Computed values

| Compound | Space group | Functional | Net moment [μB per atom] |
|---|---|---|---|
| thorium rhodium silicide ThRh3Si2 | P6/mmm | r2SCAN+rVV10 | 0.04 |